Simulation summary

Q: What does GGA-PBE give for Si3C2 (space group Cm) (+0.8% uniaxial strain along [010])?
A: The longest Si–neighbour distance in the first coordination sphere is 2.392 angstrom and the strain averaged over the two transverse directions is -0.096 %.

Task: estimate the GGA-PBEsol result for orthorhombic Ti2NbHfSi4 (space group Pmmm) (-2% (001) biaxial strain).
Answer: longest Si–neighbour distance in the first coordination sphere 2.970 angstrom and strain along the (001) plane normal 2.039 %

Q: What does GGA-PBEsol give for monoclinic SiO2 (space group C2/c) (-1.6% strain applied along the [001] axis)?
A: The longest Si–neighbour distance in the first coordination sphere is 1.623 angstrom.

Task: estimate the GGA-PBE result for orthorhombic NiCoGeSi (space group Pmn2_1) (-1.5% strain applied along the [100] axis).
Answer: longest Si–neighbour distance in the first coordination sphere 2.725 angstrom

Q: What does r²SCAN give for monoclinic W2GeSi3 (space group Cm) (+2% strain applied along the [001] axis)?
A: The longest Si–neighbour distance in the first coordination sphere is 2.697 angstrom and the strain averaged over the two transverse directions is -0.366 %.

Q: What does GGA-PBE give for monoclinic SnSiO4 (space group C2) (+1% strain applied along the [100] axis)?
A: The longest Si–neighbour distance in the first coordination sphere is 1.642 angstrom and the strain averaged over the two transverse directions is -0.115 %.

Task: estimate the GGA-PBE result for SiGe7 (space group Pmm2) (-0.5% biaxial strain in the (001) plane).
Answer: longest Si–neighbour distance in the first coordination sphere 2.450 angstrom and strain along the (001) plane normal 0.187 %

Task: estimate the r²SCAN result for triclinic SnSiGe2O8 (space group P-1) (-0.5% (001) biaxial strain).
Answer: longest Si–neighbour distance in the first coordination sphere 1.856 angstrom and strain along the (001) plane normal 0.341 %

Task: estimate the r²SCAN result for monoclinic Si5C7 (space group Cm) (-0.5% (010) biaxial strain).
Answer: longest Si–neighbour distance in the first coordination sphere 2.771 angstrom and strain along the (010) plane normal 0.054 %

Q: What does r²SCAN give for orthorhombic TiZr2MoSi8 (space group Amm2)?
A: The longest Si–neighbour distance in the first coordination sphere is 3.123 angstrom.

Task: estimate the GGA-PBEsol result for HfTiSi4 (space group Amm2) (-0.75% uniaxial strain along [100]).
Answer: longest Si–neighbour distance in the first coordination sphere 2.780 angstrom and strain averaged over the two transverse directions 0.221 %

Q: What does GGA-PBEsol give for monoclinic NiCoPt6Si8 (space group Cm) (+1% (001) biaxial strain)?
A: The longest Si–neighbour distance in the first coordination sphere is 2.926 angstrom and the strain along the (001) plane normal is -0.902 %.